Computed values

Calculations on ilmenite-type MgGeO₃ (-1% uniaxial strain parallel to [11̄00]) with DFT (PBEsol) yield an average electron effective mass of 0.33 m_0.
With r²SCAN+D3(BJ), we obtain for CO2 (space group Pa-3) (at 6 GPa) an average electron effective mass of 0.91 m_0.
With DFT-LDA, we obtain for delafossite AgAlO₂ (space group R3̄m, no. 166) (-1.5% uniaxial strain parallel to [112̄0]) an average electron effective mass of 0.51 m_0.
Calculations on ZrS₂ (space group P6₃mc, no. 186) (-0.5% isotropic strain within the (0001) plane) with SCAN+rVV10 (remark: doubtful: the result may have an error that comes from the set-up or the analysis) yield an average electron effective mass of 0.75 m_0.
With DFT (PBEsol), we obtain for InGaS₃ (space group P6₁, no. 169) (+1% isotropic strain within the (0001) plane) an average electron effective mass of 0.22 m_0.
Calculations on Tl₂HfBr₅I (space group I4mm, no. 107) with DFT-LDA yield an average electron effective mass of 1.04 m_0.
Calculations on Li₂MoS₄ (space group Fd3̄m, no. 227) with DFT (PBEsol) yield an average electron effective mass of 0.60 m_0.
Calculations on Zr₃Pt₂NiSi₃ (space group P3m1, no. 156) (in the Ti₃Pt₂NiSi₃ lattice) with HSE06 hybrid DFT yield an average electron effective mass of 0.97 m_0.
With DFT (PBEsol), we obtain for CsTlIn₂Cl₄ (space group P2/m, no. 10) (in the RbTlIn₂Cl₄ lattice) (remark: doubtful) an average electron effective mass of 0.40 m_0.
With DFT (PBEsol), we obtain for Ga2TeSe4 (space group I4/m) an average electron effective mass of 0.20 m_0.
Calculations on C₂N₂O₆S₂ (space group C2/c, no. 15) with DFT-LDA (remark: doubtful) yield an average electron effective mass of 6.22 m_0.
With HLE16, we obtain for CdHgZn₄O₆ (space group P3m1, no. 156) an average electron effective mass of 0.34 m_0.